PBE gives hexagonal ordered Si0.5Ge0.5 (space group P-6m2) (+1.6% equibiaxial strain in (0001), other strain components zero) an E_strain of 6.665 meV atom⁻¹ and a ⟨σ_∥⟩ (tension positive) of 2.917 GPa.
PET-OMat-S (machine-learned potential) predicts that monoclinic ZrTa3Si4 (space group Pm) ([001]–[010] shear strain: +5.4%) has an E_strain of 20.83 meV atom⁻¹ and a shear stress τ of 7.747 GPa.
PBEsol predicts that zinc-blende GaSb (space group F-43m) (+3% uniaxial strain along [001], other dimensions held) has an E_strain of 5.714 meV atom⁻¹ and a σ (uniaxial, tension positive) of 2.291 GPa.
Stillinger-Weber (force field) predicts that rhombohedral CdHgZn3S5 (space group R3m) (-1.5% isotropic strain within the (11-20) plane) has an E_strain of 4.420 meV atom⁻¹ and a ⟨σ_∥⟩ (tension positive) of -2.222 GPa.
MACE-MPA-0 (machine-learned potential) gives HfGe2Si3N8 (space group Pm) (+0.8% biaxial strain in the (100) plane) an E_strain of 1.344 meV atom⁻¹ and a ⟨σ_∥⟩ (tension positive) of 2.156 GPa.
PBEsol gives monoclinic ScInAl4N6 (space group Cm) (-0.75% isotropic strain within the (010) plane) an E_strain of 1.409 meV atom⁻¹ and a ⟨σ_∥⟩ (tension positive) of -2.200 GPa.
PBE gives Mo2S3Se (space group P3m1) (-1.5% uniaxial strain along [1-100]) (remark: doubtful: it includes the strain energy of another functional's geometry) an E_strain of 7.070 meV atom⁻¹.
GFN1-xTB (tight binding) gives trigonal SnSi2Ge3 (space group P3m1) (uniaxial strain ε = +2% along [0001]) an E_strain of 3.267 meV atom⁻¹ and a σ (uniaxial, tension positive) of 2.082 GPa.
WC predicts that rhombohedral ordered Al1.5Ga0.5S3 (space group R3) (uniaxial strain ε = +0.75% along [0001]) has an E_strain of 0.449 meV atom⁻¹ and a σ (uniaxial, tension positive) of 1.082 GPa.
MACE-MPA-0+D3(BJ) (machine-learned potential) gives monoclinic Mg4ZrSnO8 (space group P2/m) (+1.5% isotropic strain within the (001) plane) an E_strain of 3.989 meV atom⁻¹ and a ⟨σ_∥⟩ (tension positive) of 3.585 GPa.
PBE predicts that monoclinic ordered Sn0.5Si0.5O2 (space group C2) (uniaxial strain ε = -1% along [001]) has an E_strain of 0.275 meV atom⁻¹ and a σ (uniaxial, tension positive) of -0.305 GPa.
PET-OMat-S (machine-learned potential) predicts that orthorhombic CdMg3Sn2O8 (space group Imm2) ([010]–[100] shear strain: +1.5%) has an E_strain of 0.349 meV atom⁻¹ and a shear stress τ of 0.575 GPa.
PBE+D3(BJ) gives zinc-blende AlP (space group F-43m) (+1.2% biaxial strain in the (110) plane) an E_strain of 3.250 meV atom⁻¹ and a ⟨σ_∥⟩ (tension positive) of 2.128 GPa.
r2SCAN predicts that monoclinic YSc4InN6 (space group Cm) ([010]–[001] shear strain: +1.2%) has an E_strain of 0.762 meV atom⁻¹ and a shear stress τ of 1.675 GPa.
MACE-MPA-0 (machine-learned potential) gives hexagonal HfN (space group P63/mmc) (uniaxial strain ε = +3.6% along [0001]) an E_strain of 20.00 meV atom⁻¹ and a σ (uniaxial, tension positive) of 14.94 GPa.
MACE-MPA-0 (machine-learned potential) predicts that NiAs-type NiBi (+1.6% isotropic strain within the (11-20) plane) has an E_strain of 4.143 meV atom⁻¹ and a ⟨σ_∥⟩ (tension positive) of 2.032 GPa.
SevenNet-0 (machine-learned potential) gives orthorhombic Ge3Si11 (space group Imm2) (uniaxial strain ε = +1.5% along [100]) an E_strain of 1.593 meV atom⁻¹ and a σ (uniaxial, tension positive) of 1.618 GPa.
PET-MAD-S 1.6 (machine-learned potential) predicts that stannite Cu2HgSnSe4 (space group I-42m) ([100]–[001] shear strain: +1.5%) has an E_strain of 0.381 meV atom⁻¹ and a shear stress τ of 0.376 GPa.
MACE-MPA-0 (machine-learned potential) gives orthorhombic Ba2Sn (space group Pnma) (uniaxial strain ε = +1.5% along [001]) an E_strain of 0.716 meV atom⁻¹ and a σ (uniaxial, tension positive) of 0.351 GPa.
PBE gives tetragonal Cs2HgO2 (space group I4/mmm) (+2% isotropic strain within the (001) plane) an E_strain of 1.427 meV atom⁻¹ and a ⟨σ_∥⟩ (tension positive) of 0.467 GPa.
rigid-ion Morse (force field) gives rutile (TiO2) ([110]–[001] shear strain: +1.8%) an E_strain of 1.429 meV atom⁻¹ and a shear stress τ of 2.430 GPa.
PET-OMAD-S (machine-learned potential) gives tetragonal Hf2Rh (space group I4/mcm) (+1% isotropic strain within the (100) plane) an E_strain of 1.208 meV atom⁻¹ and a ⟨σ_∥⟩ (tension positive) of 1.045 GPa.
PET-MAD-S 1.6+D3(BJ) (machine-learned potential) gives HfCl4 (space group P2/c) (-3% uniaxial strain along [001], other dimensions held) an E_strain of 3.503 meV atom⁻¹ and a σ (uniaxial, tension positive) of -1.420 GPa.
r2SCAN predicts that tetragonal Ba2HfPbO6 (space group P4/mmm) (uniaxial strain ε = -2.4% along [001]) has an E_strain of 7.191 meV atom⁻¹ and a σ (uniaxial, tension positive) of -6.545 GPa.